Ti4CO3 (space group Pm-3m) was studied in DFT (PBEsol) (remark: doubtful: the cell and its end members may not have kept one structure), where its formation energy referenced to the Fm-3m phases of TiC and TiO equals -85.97 meV atom⁻¹.